DFT results

La$_2$Pt$_3$Ga$_4$Al in P$\bar{4}$m2 by r2SCAN meta-GGA => field gradient Vzz (La) 7.45 ×10²¹ V/m², field gradient's asymmetry (La) 0.23, quadrupole coupling size (La) 37.1 MHz, highest NQR line (La) 7.91 MHz, field gradient Vzz (Al) -1.80 ×10²¹ V/m², field gradient's asymmetry (Al) 0.00
TlSnS3 in P-1 by r2SCAN with spin–orbit coupling => valence spin splitting 0.00 meV, valence spin splitting coefficient α 0.00 eV Å, conduction spin splitting 0.00 meV, conduction spin splitting coefficient α 0.00 eV Å
La$_5$Al$_4$Br$_4$ in I4/mcm by r2SCAN+rVV10 => colour CIELAB (L*) 74, colour CIELAB (a*) -4, colour CIELAB (b*) 4, colour CIELAB (C*) 6
Pd$_5$Pt$_2$Ga$_3$ in C2/m by r2SCAN meta-GGA => plasma frequency 3.73 eV, rms Fermi velocity 5.33 ×10⁵ m/s, resistivity times mean free path 20.3 ×10⁻¹⁶ Ω m², lowest plasma frequency 2.74 eV, highest plasma frequency 4.57 eV, resistivity times mean free path along best axis 14.7 ×10⁻¹⁶ Ω m²
Ca$_4$HgCl$_8$ in C2/m by r2SCAN+rVV10 => energy of formation -2.54 eV per atom
TbTi2Ga4 in I4/mmm by r2SCAN meta-GGA => shear modulus 60.6 GPa, Young's modulus 152 GPa, Poisson ratio 0.25, density 7.15 g/cm³, hydrostatic bulk modulus 101 GPa, universal anisotropy index 0.48
Cu$_2$SiTe$_4$ in I$\bar{4}$2m by r2SCAN+rVV10 => electrons per atom (filled shells, Cu 3d) 9.7, band centre from the Fermi level (filled shells, Cu 3d) -2.75 eV, electrons per atom (filled shells, Si 3p) 2.5, electrons per atom (filled shells, Te 5s) 1.8, band centre from the Fermi level (filled shells, Te 5s) -11.28 eV, electrons per atom (filled shells, Te 5p) 4.4
Cs$_4$LaCe$_3$S$_8$ in R$\bar{3}$m by r2SCAN+rVV10 shifted to the HSE06 gap => onset of direct absorption at 1 per μm 2.97 eV, calculated onset above band gap 0.11 eV, onset of direct absorption at 10 per μm 5.24 eV, direct absorption at 589 nm 0.00 per μm, efficiency of an ideal solar cell 0.5 μm thick by direct absorption 4.3 %